First-principles data

Calculations on vacancy-compensated Ca-doped Pca2₁ ZrO2, Ca on 6.25% of cation sites and vacancies on 3.12% of O sites (0% biaxial strain relative to the polar phase's (001) plane, lowest-energy orientation for this phase, one Zr30Ca2O62 SQS cell) with r2SCAN+rVV10 (remark: the best-oriented polar phase is strongly distorted) yield an effective coordination of Ca atoms of 6.9, a d_mean(Ca), bond length of 2.374 angstrom, an effective coordination of Zr atoms of 6.6, a d_mean(Zr), bond length of 2.144 angstrom, an effective coordination of O atoms of 3.4 and a d_mean(O), bond length of 2.151 angstrom.